1. double perovskite NiMoBa$_2$O$_6$, neutral antisite Mo on the Ni sublattice (MoNi), 40-atom supercell: HSE (remark: not the ground state) theoretical widest DOS gap near the Fermi level E$_F$ 1.607 eV, theoretical energy gap between occupied and unoccupied states 0.000 eV, net spin magnetic moment per cell 8 μB, maximum local spin moment 1.942 μB
2. ordered In$_{0.25}$Ga$_{0.75}$N (space group #25), neutral N vacancy defect (VN) (next to 2 Ga and 2 In), 32 atoms per supercell, pure elements as reference: GGA-PBEsol defect formation enthalpy ΔH$_f$ 2.22 eV
3. WTa$_2$C$_3$ (space group #139): r2SCAN+rVV10 theoretical energy gap 0.00 eV
4. ordered Ga$_{0.2}$Al$_{0.8}$N (space group #71): HISS electron band mass 0.51 m0
5. Cu$_6$Ni$_6$Ag$_2$Co (space group #42): MACE-MPA-0 (machine-learned potential) VRH shear modulus G 57.47 GPa, Young's modulus E in the Hill approximation 152.5 GPa, maximum zone-centre phonon frequency ω$_{max}$ of the modelled cell 244.1 cm-1, ΔH$_{mix}$ relative to CoNi$_2$Cu$_2$ (I4mm) and AgNi$_2$Cu$_2$ (I4mm) 38.47 meV per atom, ν (Hill average) 0.327, polycrystalline P-wave velocity 4.970 km/s
6. Nb$_2$HfC$_3$ (space group #164): DFT-LDA (remark: doubtful: it includes the strain energy of another functional's geometry) E$_f$ -0.78 eV atom⁻¹
7. orthorhombic lanthanum tantalate, C substituting for O (CO) (site 1 of 4), 12.5% C substitution: TASK theoretical widest DOS gap near the Fermi level E$_F$ 0.616 eV, theoretical energy gap between occupied and unoccupied states 0.616 eV
8. ZnCu$_2$SiTe$_2$Se$_2$ (space group #1): PET-OMAD-S (machine-learned potential) transverse sound velocity v$_t$ of the polycrystalline aggregate 2.162 km/s, θ$_D$^el 252.2 K
9. SnPd$_4$Mn$_2$Sb (space group #166), Co substituting for Mn (CoMn), 1 out of 8: r²SCAN D(E) averaged from about 0.4 eV below to about 0.4 eV above E$_F$ 0.409 states/eV per atom, spin polarization P close to the Fermi level -10.96 %, net spin magnetic moment per cell 33.05 μB, maximum local spin moment 4.319 μB
10. ReMoTaSe$_6$ (space group #8), two-dimensional structure, 1L nanosheet: rVV10 theoretical min. direct gap 0.981 eV
11. VCuK$_2$S$_4$ (space group #70): HSE theoretical energy gap 2.30 eV
12. Cu$_5$Pd (space group #65), Pt substituting for Cu (PtCu) (site 1 of 3), 1 out of 30: r2SCAN+SOC D(E) averaged from about 0.4 eV below to about 0.4 eV above E$_F$ 0.315 states/eV per atom
13. PdPtTe$_3$Se, neutral Se vacancy defect (VSe) in a sheet, 24-atom supercell: r²SCAN D(E) averaged from about 0.4 eV below to about 0.4 eV above E$_F$ 0.381 states/eV per atom
14. Ga$_2$AlLa$_3$Ca$_6$N$_3$ (space group #12): SG4 (remark: doubtful: it includes the strain energy of another functional's geometry) E$_f$ -0.68 eV atom⁻¹
15. Ca3PdAg2 (space group P4/mmm): GGA-PBEsol D(E) averaged from about 0.4 eV below to about 0.4 eV above E$_F$ 0.550 states/eV per atom
16. Al$_3$InN$_2$P$_2$ (space group #156), (11$\bar{2}$0) face, 3.5 Å thick: HSE theoretical energy gap 2.63 eV
17. SnHfS$_2$Te$_2$ (space group #8), As substituting for Te (AsTe) (site 3 of 3), 1 out of 12: HSE (remark: doubtful: it includes the strain energy of another functional's geometry) energy of substitution 1.17 eV
18. Sr3Ga2O6 (space group I4/mmm), (101) surface, 11.3 Å film: MS1 electron affinity (EA) 3.06 eV
19. NiRu$_2$Mo$_3$ (space group #187), (11$\bar{2}$0) face, 8.2 Å thick: r²SCAN workfunction 4.11 eV
20. CdV$_2$Cl$_6$ (space group #12), two-dimensional structure, 2 layers thick: HISS (remark: not the ground state) valence band maximum below the vacuum level 7.37 eV
21. RuMo$_2$VCN (space group #44): r²SCAN volume 11.6 Å³ per atom
22. SrPd3Au2 (space group P6/mmm): TASK D(E) averaged from about 0.4 eV below to about 0.4 eV above E$_F$ 0.471 states/eV per atom
23. Mo$_2$Ti$_2$N$_3$ (space group #139), (100) face, 10.5 Å thick: GGA-PBEsol workfunction 3.47 eV
24. Zn$_3$BeSe$_4$ (space group #121), (100) face, 5.5 Å thick: WC (remark: doubtful: it includes the strain energy of another functional's geometry) surface energy γ 1.22 J m⁻²